{"formula": "glassy GeSe", "case": "reaction Ge-Ge + HCl → Ge-Cl + H-Ge of one molecule with one Ge-Ge bond, at one 2.47 Å bond picked as typical, with the attacked Ge bonded to 2 Se and 2 Ge, and the leaving Ge to 2 Se and 2 Ge at angles of 91°, 102° and 151° to the bond, in the product", "xc": "r2SCAN+rVV10", "remark": "a learned potential made the glass", "Bader charge of the attacked Ge [e]": 0.86, "Bader charge of the leaving Ge [e]": 0.83, "Bader charge of the molecule's Cl [e]": -0.60, "Bader charge of the transferred H [e]": -0.33}
{"formula": "glassy GeO₂", "case": "reaction Ge-O + HCl → Ge-Cl + H-O of one molecule with one Ge-O bond, at one 1.74 Å bond picked for a low product, with the attacked Ge bonded to 4 O, and the leaving O to 2 Ge at an angle of 136° to the bond, with the molecule beside it, before it reacts", "xc": "r2SCAN+rVV10", "remark": "a learned potential made the glass", "Bader charge of the attacked Ge [e]": 2.50, "Bader charge of the leaving O [e]": -1.25, "Bader charge of the molecule's Cl [e]": -0.35, "Bader charge of the transferred H [e]": 0.35}
{"formula": "amorphous GeSe2", "case": "reaction Ge-Se + H2 → Ge-H + H-Se of one molecule with one Ge-Se bond, at one 2.37 Å bond picked as typical, with the attacked Ge bonded to 4 Se, and the leaving Se to 2 Ge at an angle of 98° to the bond, at the transition state", "xc": "r2SCAN+rVV10", "remark": "a learned potential made the glass; other bonds change too", "Bader charge of the attacked Ge [e]": 1.00, "Bader charge of the leaving Se [e]": -0.53, "Bader charge of the molecule's attacking H [e]": -0.18, "Bader charge of the transferred H [e]": 0.12}